Calculated properties

HSE06 predicts that a neutral Ba-on-Ca antisite in BaCaZnTe3 [Cmcm] (36-atom cell) has a mean outward shift of the defect site's first shell of neighbours of 0.163 Å and a largest shift of a host atom of 0.193 Å.
r2SCAN predicts that a neutral Ti vacancy (6-fold site) in Ti3PtC2 [P63/mmc] (48-atom cell) has a mean outward shift of the defect site's first shell of neighbours of 0.094 Å and a largest shift of a host atom of 0.096 Å.
r2SCAN gives a Ge_As× center in hexagonal As3 Ge3 Sc10 [P-62m] (32 atoms per supercell) a mean outward shift of the defect site's first shell of neighbours of -0.005 Å and a largest shift of a host atom of 0.021 Å.
r2SCAN gives a V_Zr× center (7-fold site) in hexagonal Al1 Sn3 Zr5 [P63/mcm] (36 atoms per supercell) a mean outward shift of the defect site's first shell of neighbours of -0.174 Å and a largest shift of a host atom of 0.339 Å.
PBEsol gives a neutral Nd vacancy in NdSeF [P4/nmm] (24-atom cell) a mean outward shift of the defect site's first shell of neighbours of 0.253 Å and a largest shift of a host atom of 0.256 Å.
r2SCAN gives a neutral F vacancy in PbBiO2F [P21/m] (30-atom cell) a mean outward shift of the defect site's first shell of neighbours of 0.012 Å and a largest shift of a host atom of 0.051 Å.
r2SCAN predicts that a V_N× center (site 3 of 5) in monoclinic C2 Hf3 N5 Nb4 [Cm] (42 atoms per supercell) has a mean outward shift of the defect site's first shell of neighbours of 0.017 Å and a largest shift of a host atom of 0.099 Å.
r2SCAN predicts that a V_Co× center (site 1 of 4) in rhombohedral Co8 Ta1 Ti3 [R3m] (36 atoms per supercell) (remark: doubtful) has a mean outward shift of the defect site's first shell of neighbours of -0.085 Å and a largest shift of a host atom of 0.097 Å.
r2SCAN gives a V_Ga× center (6-fold site) in monoclinic Ga3 Pd2 Y2 [C2/m] (28 atoms per supercell) a mean outward shift of the defect site's first shell of neighbours of -0.043 Å and a largest shift of a host atom of 0.203 Å.
r2SCAN gives a V_In× center in orthorhombic As3 Ga2 In2 P1 [Fmm2] (32 atoms per supercell) a mean outward shift of the defect site's first shell of neighbours of -0.238 Å and a largest shift of a host atom of 0.327 Å.
r2SCAN predicts that a neutral O vacancy (next to 1 Ru and 1 Ti) in Ba2TiRuO6 [P4/mmm] (40-atom cell) has a mean outward shift of the defect site's first shell of neighbours of 0.028 Å and a largest shift of a host atom of 0.210 Å.
r2SCAN gives a P_Ga× center (site 1 of 2) in rhombohedral Ga6 In1 P7 [R3] (28 atoms per supercell) (remark: doubtful: the cell's symmetry or starting geometry may have kept it from a lower structure) a mean outward shift of the defect site's first shell of neighbours of 0.051 Å and a largest shift of a host atom of 0.167 Å.